First-principles data

- rhombohedral Co₈Mn₄Ge₃Si in No. 166: r²SCAN mean Bader effective charge QB of Mn 0.60 e, mean Bader effective charge QB of Co -0.29 e, mean Bader effective charge QB of Ge -0.08 e, mean Bader effective charge QB of Si 0.13 e
- K2IrCuH6 in P-3m1: r²SCAN mh (∥ ab) 7.3 m_0, hole eff. mass (c direction) 1.4 m_0
- orthorhombic TiRbF₅ in No. 74: r²SCAN electron effective mass m* 6.00 m_0
- monoclinic AlMg₃Ca₆ in No. 11: r²SCAN product of resistivity and electron mean free path along the least favourable axis 36.9 ×10⁻¹⁶ Ω m²
- orthorhombic Bi₂Au₃Mg₈ in No. 65: r²SCAN unscreened Drude plasma frequency ħω_p 3.28 eV, minimum Drude plasma frequency over polarization directions 2.98 eV, lowest plasmon frequency 10.88 eV, solar absorptance of an opaque sample 44 %, visible light transmission (VLT) through a 10 nm film 24 %, spectral width of the hyperbolic regime 0.00 eV
- hexagonal Ni₃La₂Si in No. 194: r²SCAN average volume per atom 17.1 A^3/atom
- BaAg2MnV2O8 in P-3: r2SCAN+U effective density of states in the valence band at 300 K 8.9e+20 cm⁻³, energy separation to the next valence band of the same spin 0.00 eV, energy offset to the valence-band maximum of the other spin channel 0.69 eV
- La2Zn3Al6 in P-62m: r²SCAN average imaginary part of the interband relative permittivity (800–2500 nm) 24